## Co(ads) as an atomic adsorbate on Si-terminated CoSi₂(111)
rev-vdW-DF2 results
shortest bond from adsorbate Co to surface Si: 2.18 Å
shortest bond from adsorbate Co to surface Co: 2.51 Å